{"compound": "Mg3GaO", "space_group": "Pm-3m", "method": "vdW-DF2", "wavenumber of the lowest-lying optical phonon at the Brillouin zone centre (negative if imaginary) [cm-1]": 142.0}
{"compound": "Ba4PBiO", "space_group": "No. 107", "method": "r2SCAN meta-GGA", "wavenumber of the lowest-lying optical phonon at the Brillouin zone centre (negative if imaginary) [cm-1]": 31.63}
{"compound": "CdCu2GeS3Se", "space_group": "No. 8", "method": "DFT (PBEsol)", "wavenumber of the lowest-lying optical phonon at the Brillouin zone centre (negative if imaginary) [cm-1]": 54.19}
{"compound": "HfSiC2", "space_group": "No. 186", "method": "DFT (PBEsol)", "wavenumber of the lowest-lying optical phonon at the Brillouin zone centre (negative if imaginary) [cm-1]": 44.73}